Computed values

r2SCAN+rVV10 run on Fe5Sn (Cmmm, orthorhombic) finished: width of the hyperbolic energy window = 0.00 eV, CIELAB chroma = 2, L* = 77, a* value = 2, b* component in CIE L*a*b* color space = 1, lowest plasma energy ħω_p over all polarisations = 5.29 eV
HSE06 hybrid DFT run on defect chalcopyrite ZnGa2S4 finished: net spin moment = 0.00 μB per atom